Simulation summary

HSE06 hybrid DFT predicts that trigonal Al₂AsSb (No. 156) has a computed band gap of 0.91 eV.